Computed values

Within HSE06+D3, Bi2S3 (bismuth trisulfide) (#166) is found to have a calculated minimum direct band gap of 1.11 eV and a calculated density of 6.90 g/cm3. Measurements on Bi2S3 (Pnma) find a smallest direct gap of 1.7 eV (electrodeposited film). Measurements on Bi2S3 (bismuthinite, Pnma) find a density of 6.78 g/cm³ (natural mineral).
Ba3ReO2N3 (#12) was studied in DFT-HSE06, where its calculated minimum direct band gap equals 3.17 eV.
Mg4FeO5 (R-3m) was studied in r2SCAN+U, where its calculated minimum direct band gap equals 1.74 eV.
Li4TiS4 (#186) was studied in r2SCAN+D4, where its calculated minimum direct band gap equals 2.52 eV.